Simulation summary

r²SCAN gives SrAgGe in P-6m2 a formation energy of -0.5 eV atom⁻¹.
r²SCAN predicts that Ca5La in Amm2, no. 38 has a formation energy of 0.0 eV atom⁻¹.